DFT results

With harmonic transition-state theory on RPBE//rev-vdW-DF2, we obtain for the reaction Ru(EtCp)(dmpd)* + O* → Ru(CH3C(CH2)CHC(CH2)CH2)(EtCp)* + OH* on Ru(10-15) (dmpd: 2,4-dimethylpentadienyl) (remark: the barrier may be too low, as DFT didn't follow the whole path; the barrier may be far too high, as the path may not begin at the reactant's lowest pose) a log10(kf/s⁻¹) at 200 °C, per site at unit coverages of -17.2, a log10(kf/s⁻¹) at 300 °C, per site at unit coverages of -12.2, a log10(kf/s⁻¹) at 400 °C, per site at unit coverages of -8.7 and a log10 of the backward rate constant in site⁻¹ s⁻¹ at 300 °C and unit coverages of -14.6.

With HSE06 on r²SCAN geometries, we obtain for an O atom (bonded to 3 In; 3.92 Å from the defect) at an O vacancy holding one H (charge +1; as H on metal; the missing O was bonded to 3 In; nearest metals In at 2.0 Å, In at 2.2 Å, In at 2.2 Å, Ga at 3.0 Å and Zn at 3.1 Å) in amorphous indium gallium zinc oxide with an atomic ratio of In:Ga:Zn = 4:2:3 (remark: such values missed their lab check; a learned potential made the glass) a nuclear quadrupole coupling constant C_Q of ¹⁷O of 6.46 MHz.

Calculations on a free pair of neutral iodine and lutetium atoms (ΔE = E_pair − ΣE_atom, lowest electronic state identified) with scalar-relativistic ωB97M-V (remark: not checked against measurements) yield a pair potential V(r) at r = 1.5 Å of 41.56 eV, a pair potential V(r) at r = 1.6 Å of 27.95 eV, a pair potential V(r) at r = 1.8 Å of 11.21 eV, a pair potential V(r) at r = 2 Å of 2.800 eV, a pair potential V(r) at r = 2.2 Å of -1.401 eV and a pair potential V(r) at r = 2.4 Å of -3.373 eV.

With HSE06 on r²SCAN geometries, we obtain for a Zn atom (bonded to 4 O at 1.87 to 2.01 Å) in amorphous oxide of In and Zn in the atomic ratio 1:5 (defect-free, melt-quenched sample 1) (remark: such values missed their lab check; a learned potential made the glass) a ⁶⁷Zn C_Q of -20.3 MHz.

With PBEsol + dilute-defect thermodynamics, we obtain for hexagonal vanadium disilicide (VSi₂) (P6₂22, No. 180) (off-stoichiometric, +0.2 at.% Si) (remark: the same calculation in r2SCAN missed its lab check on diffusion in compounds; a lower path may exist) an effective activation energy of V vacancy diffusion along the c axis at 300 °C (formation + migration) of 4.88 eV and a Q_eff ∥ c (300 °C, Si antisite-vacancy pair, formation + migration) of 4.46 eV.

Calculations on the mean line of the regular O atoms inside the amorphous SiO2 on the channel's lower face in a stack of film of HfO₂ on SiO₂-covered Si(001) with r²SCAN ΔSCF on HSE06 geometries (remark: one small model of the interface; includes this model's interface dipole) yield a Si-VBM-referenced O 1s binding energy Eb with single-line calibration to experiment of 532.33 eV.

With r²SCAN+rVV10, we obtain for a C atom (bonded to 3 C, and to Ru of the surface) of intact adsorbed Pt(MeCp)Me3 on clean RuAl(110) surface (θ = 1.00 nm⁻²) (remark: partly dissociated, with a bond stretched by over 18%; at best metastable, as a reacted form is lower) a shortest C-C bond distance of 1.44 angstrom, a maximum C–C bond length of 1.50 angstrom, a bond length between adsorbate C and surface Ru of 2.25 angstrom and a Δz above the uppermost heavy atom of the adsorbate-free surface of 2.3 angstrom.

With r²SCAN+rVV10, we obtain for the short-circuited CoSi₂(111)/wz-ZnO(0001)/CoSi₂(111) heterostructure with each electrode terminated by its Si plane (single-domain ferroelectric 8 cation planes thick, misfit taken up by straining fluorite-type CoSi₂, abrupt interfaces) (remark: this method missed its lab check; an electrode reconstructed; carriers spilled into the film in r2SCAN+rVV10, so barriers and fields reflect a pinned band edge, not the interface; includes any change in the interface's bonding) a change in the interfacial barrier EC − EF on ferroelectric switching (P away from minus toward the electrode) of -0.91 eV, an electron barrier change ΔΦn upon switching, scaled to the thick-film limit (polarization away from the electrode minus toward it) of -0.86 eV and a λ_eff of -0.045 angstrom.

Calculations on W at the Mo(110)/Ru(0001) coincidence interface (one impurity atom per 1.05 nm², near-coincidence match of 15:16 surface cells, in-plane rotation 24.7°, misfit accommodated by straining the ruthenium 3% and 0.9%) with DFT (PBEsol) (remark: not checked against measurements; an idealized interface, with no sites tried inside the Ru) yield an E_seg at the most favorable segregation site, relative to a substitutional site in bulk Mo (negative if bound) of 0.01 eV.

With PBEsol ΔSCF on r²SCAN+rVV10 geometries, we obtain for an N atom (in C4H12NSi; bonded to 2 C and Si, and to Si of the surface) of reacted SiH3(NEt2) (split into C4H12NSi (on Co and Si) and H (on Co and Si)) on clean CoSi₂(111) with the surface stacking sequence Si/Co/Si (θ = 0.91 nm⁻²) (remark: not checked against measurements; other products may be lower) a core-level N 1s binding-energy shift (relative to N bonded to 2 C and Si in gaseous SiH3(NEt2), after adding the adsorbate-free surface's work function) of 0.33 eV.

Calculations on a free pair of neutral rubidium and palladium atoms (lowest electronic state obtained, classical binary collision, repulsive part of the potential only, energy in the centre-of-mass frame) with scalar-relativistic PBE0 (remark: not checked against measurements) yield a σm at 100 eV of 4.64 Å², a σm at 300 eV of 3.02 Å², a σm at 1000 eV of 1.72 Å² and a σm at 3000 eV of 0.897 Å².

With hybrid DFT (HSE06), we obtain for Ta on W's site in free-standing monolayer WSe2 (2H) under 2% biaxial tension a favoured charge state q for EF in the middle of the gap of -1 e, a maximum stable charge state of 0.00 e and a lower end of the range of stable charges of -1 e.

Calculations on a free pair of neutral zirconium and silver atoms (lowest electronic state obtained, classical binary collision, repulsive part of the potential only, energy in the centre-of-mass frame) with scalar-relativistic ωB97M-V (remark: not checked against measurements) yield a σm at 100 eV of 4.80 Å², a σm at 300 eV of 3.09 Å², a σm at 1000 eV of 1.79 Å² and a σm at 3000 eV of 0.956 Å².

With LAK on r²SCAN geometries, we obtain for an O atom (bonded to 1 In, 2 Ga and 1 Zn; 2.74 Å from the defect) at an O vacancy holding two H (charge 0; as two H on metals; the missing O was bonded to 2 In, 1 Ga and 1 Zn; nearest metals Zn at 1.9 Å, Ga at 2.1 Å, In at 2.5 Å, In at 3.1 Å and In at 3.6 Å) in amorphous In-Ga-Zn oxide (In:Ga:Zn = 3:2:1) (remark: such values missed their lab check; a learned potential made the glass) a nuclear quadrupole coupling constant C_Q of ¹⁷O of 1.52 MHz.

With DFT (PBEsol), we obtain for polar orthorhombic ZrO₂ (space group Pca2₁) ((001) film, 0% biaxial strain, lowest-barrier unconstrained switching path found, 32 f.u.) (remark: not checked against measurements) a ferroelectric switching energy barrier of 30.7 meV per formula unit.

With DFT (r2SCAN), we obtain for an O atom (neighbours Zn at 1.98 Å (which has 5 O), Zn at 1.99 Å (4 O), Zn at 2.04 Å (4 O), In at 2.05 Å (5 O)) in amorphous InGaZnO4 of low density (5.53 g/cm³) (defect-free, quenched sample 8) (remark: not checked against measurements; a learned potential made the glass) an initial-state O 1s core-level binding energy shift relative to the O average in the defect-free film of 0.12 eV.

Calculations on hafnium diffusion via vacancies in cubic nickel monoaluminide (NiAl) (Pm3̄m, No. 221) (substitutional on the Al site, paired with an Al vacancy, chemical potentials limited by the elemental phases or spontaneous vacancy formation, competing compounds neglected) with PBEsol on r²SCAN geometries (remark: the same calculation in r2SCAN missed its lab check; an upper bound; diffusion in real samples may be far faster) yield a Ni-rich activation energy for diffusion via equilibrium vacancies of 2.59 eV and an Al-rich activation energy for diffusion via equilibrium vacancies of 3.71 eV.

Calculations on atomic F adsorbed on Mo/Si-terminated tetragonal MoSi2(110) with detailed balance with unit sticking on rev-vdW-DF2 (remark: this method missed its lab check on binding energies) yield a log₁₀ of the desorption rate coefficient in s⁻¹ at 200 °C of -37.8, a log₁₀ of the desorption rate coefficient in s⁻¹ at 300 °C of -28.7 and a log₁₀ of the desorption rate coefficient in s⁻¹ at 400 °C of -22.3.

With r²SCAN+rVV10, we obtain for the etch step *IrCl2 + *Cl → IrCl3(g) (the Ir is an adatom, and takes Cl from the terrace) on Ir(111) with its terrace covered by 5.9 Cl per nm² (1.02 nm² surface cell) a TS Bader partial charge on the reacting Cl atom of -0.35 e.

With PBEsol on HSE06 geometries, we obtain for a Si dangling bond (backed by three O) (charge 0; spin moment 1 μB; 4.8 Å into the amorphous SiO2 from the interface; nearest its centre are Si at 0.0 Å, O at 1.6 Å and O at 1.6 Å) in a stack of SiO2 on Si(111) (remark: atoms' shifts narrowly missed their lab check; one small model of the interface) a defect-induced Si 2p BE shift in the initial-state approximation (one atom, 0.0 Å from the defect center) of 0.30 eV, a defect-induced O 1s core-level binding energy shift (initial-state approximation, mean of 3 atoms at 1.6 Å from the defect centre) of 0.08 eV, a defect-induced Si 2p BE shift in the initial-state approximation (one atom, 2.8 Å from the defect center) of 0.02 eV, a defect-induced O 1s core-level binding energy shift (initial-state approximation, mean of 2 atoms at 3.1 Å from the defect centre) of 0.01 eV, a defect-induced Si 2p core-level binding energy shift (initial-state approximation, mean of 2 atoms at 3.1 Å from the defect centre) of 0.02 eV and a defect-induced O 1s BE shift in the initial-state approximation (one atom, 3.6 Å from the defect center) of 0.01 eV.

With r²SCAN-D4//ωB97X-D3(BJ), we obtain for the reactant complex of the gas-phase insertion PtCl2(CO)2 + SiF2 → Pt(SiClF2)Cl(CO)2 (singlet) (remark: not checked against measurements) an enthalpy relative to the separated reactants at 298 K of -30.0 kJ/mol.

With transition-state theory on HSE06-D3(BJ)//r²SCAN+rVV10 with a CCSD(T) cluster correction, we obtain for the etch step (*Si)(*SiH)SiF2 + HCl(g) → (*SiH)SiClF2 + *SiH (HCl breaking the Si-Si back bond; once the site has reacted with 1 HF) on slab of Si(110) whose top-layer atoms are each capped with one H (1.25 nm² surface cell) (remark: r2SCAN+rVV10 missed its lab check on barriers) a log10 reaction rate (s⁻¹ per free site, from gas, 1 Torr, 25 °C) of -29.9, a log10 reaction rate (s⁻¹ per free site, from gas, 1 Torr, 250 °C) of -15.8, a log10 reaction rate (s⁻¹ per free site, from gas, 1 Torr, 600 °C) of -8.2, a log10 of the elementary-step rate constant in s⁻¹ from the adsorbed state at T = 25 °C of -23.8 and a log10 of the elementary-step rate constant in s⁻¹ from the adsorbed state at T = 250 °C of -8.5.

Calculations on an unsupported 8-cation-layer slab model of the (011̄2) surface of α-Al₂O₃ (corundum, R3̄c) (indexing cell 4.8 × 4.8 × 13.0 Å, biaxial strain: -2%, adsorbates: none) with r²SCAN+rVV10 (remark: this method missed its lab check) yield a surface relaxation of the metal-layer spacing d_1,2 compared with the bulk crystal (first layer outermost, mean of both surfaces) of -9.7 %, a surface relaxation of the metal-layer spacing d_2,3 compared with the bulk crystal (first layer outermost, mean of both surfaces) of 2.5 %, a surface relaxation of the metal-layer spacing d_3,4 compared with the bulk crystal (first layer outermost, mean of both surfaces) of -0.8 % and a surface relaxation of the metal-layer spacing d_4,5 compared with the bulk crystal (first layer outermost, mean of both surfaces) of 0.0 %.

Calculations on the reaction AlH3(N(CH3)3)(g) + MoO2I2(g) → Mo(s) + 1/2 AlI3(g) + 1/2 AlI(g) + HCN(g) + 2 CO(g) + 11/2 H2(g) with RPBE//rev-vdW-DF2 (remark: this method missed its lab check, putting depositions too far uphill) yield an electronic energy of reaction of 4.95 eV, a Gibbs reaction energy at 200 °C, all gases at 1 bar each of -0.90 eV, a Gibbs reaction energy at 300 °C, all gases at 1 bar each of -1.90 eV and a Gibbs reaction energy at 400 °C, all gases at 1 bar each of -2.91 eV.